Simulation summary

r2SCAN on HSE06 geometries predicts that the vacancy-Ca pair (V_O–Ca_Ga) in beta-gallium(III) oxide (space group C2/m) (charge +2, spin 1/2, on the Ga site with 4 O at a mean 1.84 Å and the O site with 3 Ga at a mean 1.91 Å, about C1 symmetry, nucleus: Ga with 4 O at 1.82 to 1.85 Å, 3.33 Å from the atom with the most spin) has a nuclear quadrupole coupling constant (NQCC) of gallium-69 of 17.0 MHz and an atomic spin population (Voronoi partitioning) of -0.002 electrons. r2SCAN on HSE06 geometries gives interstitial Rh in wurtzite GaN (space group P63mc) (charge 0, spin 1/2, about C1 symmetry, nucleus: Ga with 4 N at 1.91 to 1.95 Å, 4.16 Å from the atom with the most spin) a nuclear quadrupole coupling constant (NQCC) of gallium-69 of -4.03 MHz and an atomic spin population (Voronoi partitioning) of 0.010 electrons.